At the r2SCAN, from the optical spectrum level, hexagonal Mg₇Ga₃ (space group P6₃mc) shows a plasma frequency ω_p of the free electrons of 3.87 eV.